Compound, Symmetry, System, Functional, Remark, Surface energy [J/m2]
tetragonal PbTe3(100) surface, "P4/nmm, tetragonal", 13.4 Å thin film, HSE12, doubtful: it includes the strain energy of another functional's geometry, 0.0
Sc2IrAl, P4/mmm, "(110) surface, 4.7 Å film", PET-OMat-S (machine-learned potential), -, 1.3
Fe2Co2Al7, C2/m, "(010) surface, 11.1 Å film", EAM (force field), -, 1.4
orthorhombic CaNi2O5(100) surface, "Pmmn, orthorhombic", 5.4 Å thin film, r²SCAN+rVV10, doubtful: it includes the strain energy of another functional's geometry, 1.0
NaO3, Imm2, "(010) surface, 16.2 Å film", HSE03, doubtful: it includes the strain energy of another functional's geometry, 0.5
WCr, P4/nmm, "(001) surface, 12.0 Å film", DFT-r2SCAN, -, 4.1
tetragonal BaCrS2(100) surface, "P4/nmm, tetragonal", 11.4 Å thin film, DFT-HSE06, doubtful: it includes the strain energy of another functional's geometry, 0.6
Au2In6Sn, P-3m1, "(10-10) surface, 4.0 Å film", SevenNet-0 (machine-learned potential), -, 0.4